According to r²SCAN+rVV10, monoclinic Ag(NO3)2 [P21/c] has a formation energy of -0.3 eV/atom. According to r2SCAN meta-GGA, tetragonal Sc4MgIn5 [P4/mmm] has a formation energy of -0.5 eV/atom. At the r2SCAN meta-GGA level, monoclinic CaIrZnSn [C2/m] shows a formation energy of -0.5 eV/atom. At the r2SCAN meta-GGA level, tetragonal Sc2AgIn [P4/mmm] shows a formation energy of -0.4 eV/atom.